First-principles data

Q: What does r²SCAN on r²SCAN+rVV10 geometries give for a surface Rh atom (bonded to 9 Rh, and to P of the adsorbate; level with the adsorbate-free surface's top heavy atom; one of 2 alike) beside reacted PCl3 (split into P (on Rh) and 3 × Cl (on Rh)) on pristine Rh(111) (at a coverage of 1.01/nm²) (remark: other products may be lower)?
A: The Bader charge of Rh (ground state) is -0.10 e, the Bader charge of Rh (with the core hole, counting its charge) is -0.21 e and the range of the initial-state Rh 3d5/2 shifts over the like atoms (highest less lowest) is 0.06 eV.